First-principles data

1. bare copper(111), hydridodimethylaluminium adsorbed, 0.88 nm² surface unit cell: r2SCAN+rVV10 change in the cell's dipole moment on adsorption (positive if its positive end points outward) 0.10 e Å, change in work function on adsorption -0.20 eV, zero-point correction to the adsorption energy 0.01 eV, harmonic entropy of adsorption (250 °C, 1 bar) -161 J/(mol K)
2. wurtzite-structure (B4) CoO(0001) with 5.7 bridging OH per nm², standing in for the native oxide of cobalt, 3-hexyne adsorbed, 1.40 nm² surface unit cell: r2SCAN+rVV10 change in the cell's dipole moment on adsorption (positive if its positive end points outward) 0.14 e Å, zero-point correction to the adsorption energy 0.01 eV, harmonic entropy of adsorption (250 °C, 1 bar) -164 J/(mol K)
3. methylated amorphous SiO2 (a model of SiOCH), with 2.8 Si-CH3 and 1.4 OH per nm², 1-hexene adsorbed, 1.45 nm² cell: r2SCAN+rVV10 (remark: one patch of a glass that a learned potential made; the slab may have a lower form) change in the cell's dipole moment on adsorption (positive if its positive end points outward) 0.06 e Å, zero-point correction to the adsorption energy 0.03 eV, harmonic entropy of adsorption (250 °C, 1 bar) -170 J/(mol K)
4. amorphous TiO<sub>2</sub> with 4.1 OH per 100 Å² of surface, MoCl5 adsorbed, 1.46 nm² surface unit cell: r2SCAN+rVV10 (remark: includes a surface proton's move; one patch of a glass that a learned potential made) change in the cell's dipole moment on adsorption (positive if its positive end points outward) -0.73 e Å, zero-point correction to the adsorption energy 0.05 eV, harmonic entropy of adsorption (250 °C, 1 bar) -199 J/(mol K)
5. bare Ru(10-10), MoO2Cl2 adsorbed, 0.92 nm² cell: r2SCAN+rVV10 (remark: r2SCAN+rVV10's magnetism here may be an artefact) change in the cell's dipole moment on adsorption (positive if its positive end points outward) -0.06 e Å, change in work function on adsorption 0.12 eV, zero-point correction to the adsorption energy -0.02 eV, harmonic entropy of adsorption (250 °C, 1 bar) -191 J/(mol K)
6. Si(100)-(2×1):H with one H per dimer atom, H2 adsorbed, 1.18 nm² surface unit cell: r2SCAN+rVV10 change in the cell's dipole moment on adsorption (positive if its positive end points outward) 0.00 e Å, zero-point correction to the adsorption energy 0.03 eV, harmonic entropy of adsorption (250 °C, 1 bar) -65 J/(mol K)
7. amorphous HfO2 with 6.7 OH per nm², H2 adsorbed on a full inhibitor layer of butylphosphonic acid (bound by BuPO3H2 + OH* → PC4H10O3* + H2O; 3.3 per nm²), 1.19 nm² cell: r2SCAN+rVV10 (remark: one patch of a glass that a learned potential made) change in the cell's dipole moment on adsorption (positive if its positive end points outward) 0.00 e Å, zero-point correction to the adsorption energy 0.01 eV, harmonic entropy of adsorption (250 °C, 1 bar) -40 J/(mol K)
8. β-Si<sub>3</sub>N<sub>4</sub>(0001) with mixed OH/NH termination (6.0 and 6.0 groups per nm², respectively), acetylacetone (enol) adsorbed, 1.50 nm² surface unit cell: r2SCAN+rVV10 (remark: the slab has a lower form) change in the cell's dipole moment on adsorption (positive if its positive end points outward) 0.69 e Å, zero-point correction to the adsorption energy 0.04 eV, harmonic entropy of adsorption (250 °C, 1 bar) -172 J/(mol K)
9. (110) face of tungsten with a half monolayer of atomic oxygen adsorbed in threefold hollow positions (2×1 periodicity), butanethiol adsorbed, 1.13 nm² surface unit cell: r2SCAN+rVV10 change in the cell's dipole moment on adsorption (positive if its positive end points outward) 0.63 e Å, change in work function on adsorption -1.02 eV, zero-point correction to the adsorption energy 0.03 eV, harmonic entropy of adsorption (250 °C, 1 bar) -184 J/(mol K)
10. amorphous Al<sub>2</sub>O<sub>3</sub> with 7.2 OH per 100 Å² of surface, 1,3-dimethylimidazol-2-ylidene adsorbed, 1.11 nm² surface unit cell: r2SCAN+rVV10 (remark: one patch of a glass that a learned potential made; the slab has a lower form) change in the cell's dipole moment on adsorption (positive if its positive end points outward) 0.83 e Å, zero-point correction to the adsorption energy 0.10 eV, harmonic entropy of adsorption (250 °C, 1 bar) -189 J/(mol K)
11. bare molybdenum(110), H2 adsorbed on a full inhibitor layer of 3-hexyne (bound by hexyne → C6H9* + ½ H2; 3.3 per nm²), 1.54 nm² surface unit cell: r2SCAN+rVV10 (remark: the reference surface relaxed to a lower form) change in the cell's dipole moment on adsorption (positive if its positive end points outward) 0.01 e Å, change in work function on adsorption -0.01 eV, zero-point correction to the adsorption energy 0.11 eV, harmonic entropy of adsorption (250 °C, 1 bar) -114 J/(mol K)
12. Si<sub>0.5</sub>Ge<sub>0.5</sub>(100)(2×1) at 1 ML Cl coverage (one Cl on each dimer atom), SiHCl3 adsorbed, 1.22 nm² surface unit cell: r2SCAN+rVV10 (remark: one random arrangement of the alloy) change in the cell's dipole moment on adsorption (positive if its positive end points outward) -0.16 e Å, zero-point correction to the adsorption energy 0.01 eV, harmonic entropy of adsorption (250 °C, 1 bar) -151 J/(mol K)
13. amorphous Ta2O5 with 4.7 OH per nm², methoxo(methyl)bis(methylcyclopentadienyl)hafnium adsorbed, 1.27 nm² cell: r2SCAN+rVV10 (remark: one patch of a glass that a learned potential made; the adsorbed molecule has a nearly broken bond; the slab has a lower form) change in the cell's dipole moment on adsorption (positive if its positive end points outward) 0.12 e Å, zero-point correction to the adsorption energy 0.16 eV, harmonic entropy of adsorption (250 °C, 1 bar) -266 J/(mol K)
14. bare TiN(100), 1-octanethiol adsorbed, 1.78 nm² cell: r2SCAN+rVV10 change in the cell's dipole moment on adsorption (positive if its positive end points outward) 0.41 e Å, change in work function on adsorption -0.42 eV, zero-point correction to the adsorption energy 0.00 eV, harmonic entropy of adsorption (250 °C, 1 bar) -219 J/(mol K)
15. amorphous Si2N2O with 1.7 NH2, 3.4 OH and 3.4 NH per nm², PCl3 adsorbed, 1.18 nm² cell: r2SCAN+rVV10 (remark: one patch of a glass that a learned potential made; the slab has a lower form) change in the cell's dipole moment on adsorption (positive if its positive end points outward) -0.19 e Å, zero-point correction to the adsorption energy 0.01 eV, harmonic entropy of adsorption (250 °C, 1 bar) -154 J/(mol K)
16. hydroxylated monoclinic ZrO<sub>2</sub> (-111) surface with a bridging OH density of 4.5 nm⁻², bis(cyclopentadienyl)ruthenium adsorbed, 1.33 nm² surface unit cell: r2SCAN+rVV10 change in the cell's dipole moment on adsorption (positive if its positive end points outward) 0.34 e Å, zero-point correction to the adsorption energy 0.04 eV, harmonic entropy of adsorption (250 °C, 1 bar) -166 J/(mol K)
17. NiSi(010) without adsorbates, in the Pnma convention that takes b as the shortest axis, MoCl5 adsorbed, 1.13 nm² surface unit cell: r2SCAN+rVV10 (remark: the slab has a lower form) change in the cell's dipole moment on adsorption (positive if its positive end points outward) -0.44 e Å, change in work function on adsorption 0.72 eV, zero-point correction to the adsorption energy 0.04 eV, harmonic entropy of adsorption (250 °C, 1 bar) -210 J/(mol K)
18. a-MoO<sub>3</sub> with 4.1 OH/nm² (Mo native oxide model), HfI4 adsorbed, 1.46 nm² surface unit cell: r2SCAN+rVV10 (remark: includes a rearrangement of the surface; one patch of a glass that a learned potential made) change in the cell's dipole moment on adsorption (positive if its positive end points outward) -0.59 e Å, zero-point correction to the adsorption energy 0.01 eV, harmonic entropy of adsorption (250 °C, 1 bar) -200 J/(mol K)
19. a-WO<sub>3</sub> with 4.1 OH/nm² (W native oxide model), MoOF4 adsorbed, 1.46 nm² surface unit cell: r2SCAN+rVV10 (remark: one patch of a glass that a learned potential made) change in the cell's dipole moment on adsorption (positive if its positive end points outward) -0.06 e Å, zero-point correction to the adsorption energy 0.05 eV, harmonic entropy of adsorption (250 °C, 1 bar) -173 J/(mol K)
20. Cu2O(100) with 5.6 bridging OH per nm² (a model of copper's native oxide), bis(dimethylamino)dimethylsilane adsorbed, 1.43 nm² cell: r2SCAN+rVV10 change in the cell's dipole moment on adsorption (positive if its positive end points outward) 0.49 e Å, zero-point correction to the adsorption energy 0.07 eV, harmonic entropy of adsorption (250 °C, 1 bar) -215 J/(mol K)
21. bare CoSi<sub>2</sub>(111) with the surface stacking sequence Si/Co/Si, HfCl4 adsorbed, 1.10 nm² surface unit cell: r2SCAN+rVV10 change in the cell's dipole moment on adsorption (positive if its positive end points outward) -0.09 e Å, change in work function on adsorption 0.12 eV, zero-point correction to the adsorption energy 0.03 eV, harmonic entropy of adsorption (250 °C, 1 bar) -174 J/(mol K)
22. amorphous InGaZnO<sub>4</sub> with 6.9 OH per 100 Å² of surface, aniline adsorbed, 1.16 nm² surface unit cell: r2SCAN+rVV10 (remark: one patch of a glass that a learned potential made; the slab has a lower form) change in the cell's dipole moment on adsorption (positive if its positive end points outward) 0.34 e Å, zero-point correction to the adsorption energy 0.09 eV, harmonic entropy of adsorption (250 °C, 1 bar) -196 J/(mol K)
23. clean C54-TiSi<sub>2</sub>(001) surface, bis(acetylacetonato)dicarbonylruthenium adsorbed, 1.57 nm² surface unit cell: r2SCAN+rVV10 (remark: a lower, reacted state exists; includes a rearrangement of the surface; the adsorbed molecule has a nearly broken bond; the slab has a lower form) change in the cell's dipole moment on adsorption (positive if its positive end points outward) 0.35 e Å, change in work function on adsorption -0.43 eV, zero-point correction to the adsorption energy -0.06 eV, harmonic entropy of adsorption (250 °C, 1 bar) -276 J/(mol K)